Calculations on VAg₃Se₄ [P-43m] with PBEsol+DMFT yield a max. long-lived d moment (PM state) of 0.095 Bohr magnetons and a largest instantaneous d-shell moment m_inst of 1.748 Bohr magnetons.